Simulation summary

When an m-ZrO₂ (1̄11) slab in vacuum (P21/c, 6 cation layers) (clean surfaces, 1 Zn substituting for Zr and 1 O vacancy per 44 Å² cell, dopants in the subsurface (second) cation layer) is calculated with r2SCAN+rVV10 (remark: this method missed its lab check), the Zn dopant segregation energy from the center of the film (negative favors segregation) is -0.638 eV per Zn.
We ran LDA on r2SCAN+rVV10 geometries on a free-standing SnO₂(110) thin film (rutile, P42/mnm, 6 cation layers) (2×1 cell, bare, 1 Zn_Sn + 1 V_O per 43 Å² cell, dopants in the second cation layer) (remark: the same calculation in r2SCAN+rVV10 missed its lab check) and found that its Zn dopant segregation energy from the center of the film (negative favors segregation) is -0.082 eV per Zn.